Computed values

crystal & symmetry & system & functional & remark & net magnetic moment [μB/atom] & expt. \\
\hline
CrBiO4 & C2/c & - & DFT (PBEsol) & doubtful: it relaxed to a cell whose proportions differ from the given one's by over 8% & 0.17 & - \\
Ca4CdCuO6 & C2/m & - & AM05+U & - & 0.08 & - \\
CsNaMoCl6 & P312 & - & hybrid DFT (HSE06) & - & 0.22 & - \\
Ba2LuFeO6 & Fm-3m & - & DFT (r2SCAN) & not the ground state & 0.30 & - \\
GdFe2Si2 & I4/mmm & - & LDA (VWN) & - & 1.41 & - \\
PdFeOTe & P4/nmm & at 4.5 GPa & DFT (PBEsol) & - & 0.75 & - \\
MnGa4 & Im-3m & - & DFT (PBEsol) & - & 0.00 & - \\
FeNiSb & P-62m & - & hybrid DFT (HSE06) & not the ground state & 1.00 & FeNiSb (C1_b half-Heusler, F-43m): saturation moment per atom 0.787 μB \\
Ni2AuAg & Fm-3m & using the Ni2AuSn cell parameters & DFT (PBEsol) & - & 0.12 & - \\
Cu2NiSiO4 & P2/m & +1.6% uniaxial strain along [001] & PBE0 & - & 0.25 & - \\
Fe2GeS4 & I-42m & - & DFT (r2SCAN) & - & 0.00 & - \\
Fe4Ir & I4/m & +2% uniaxial deformation along [110] & hybrid DFT (HSE06) & - & 2.61 & - \\